Simulation summary

According to r²SCAN, Mg3ZnSi2O8 (R-3m) has an electron effective mass of 0.37 m0. At the HSE06 level, B2AlInPAs3 (Cm) shows an electron effective mass of 0.26 m0. According to r²SCAN, K₂CdSiS₃Te (Cm, no. 8) has an electron effective mass of 0.27 m0. At the LDA level, AlGaTe₂ (Cm, no. 8) shows an electron effective mass of 0.24 m0. At the MS1 level, HfZr₂SSe₅ (Cm, no. 8) (remark: doubtful) shows an electron effective mass of 0.52 m0. At the r²SCAN level, KLiHgS₂ (I4̄m2, no. 119) shows an electron effective mass of 0.23 m0. According to rMGGAC, Mg3BN3 (P4/mmm) has an electron effective mass of 0.32 m0. At the r2SCAN+D3(BJ) level, In₄AlSb₅ (Imm2, no. 44) shows an electron effective mass of 0.03 m0. At the LDA level, Hf₂TiSiC₄ (P3m1, no. 156) shows an electron effective mass of 0.50 m0. At the PBEsol level, MgAg2SiTe4 (I-4) shows an electron effective mass of 0.10 m0. According to SG4, Na₂Li₂SrP₂ (R3̄m, no. 166) has an electron effective mass of 0.38 m0. At the mTASK level, YAuTe₂ (R3̄m, no. 166) shows an electron effective mass of 0.27 m0.